First-principles data

HSE06+D3(BJ) gives C5H16N2O10P2 in P-1 (at 2 GPa) a calculated band gap of 5.65 eV.

optB88-vdW gives infinite-layer SrCuO2 (under uniaxial strain of -1.5% in the [001] direction) a calculated band gap of 0.00 eV. As measured, unstrained SrCuO2 (phase not stated) has an optical gap of 1.8 eV (charge-transfer gap).